Simulation summary

- MgPSn, film with its surfaces parallel to the (100) planes, about 9 Å thick (on the ordered crystal's own axes), with In for the outermost Mg: mTASK calculated E_g 0.00 eV
- (100) Ge2Ru2Sr surface in I4/mmm, no. 139, 4.3 Å film: PBEsol calculated E_g 0.00 eV
- P5Sb in P2_1/m, no. 11: HSE06 calculated E_g 0.00 eV
- HgPF6Br in P1, sheet, 1 layer: PBEsol+D3 calculated E_g 2.55 eV